Simulation summary

HSE06 predicts that BaThO3 in Pm-3m has a calculated minimum direct band gap of 4.62 eV, a mass density of 7.29 g/cm3 and an energy relative to competing phases of 111 meV per atom. As measured, BaThO3 (Pm-3m) has a density of 7.63 g/cm³ (cubic perovskite, theoretical density).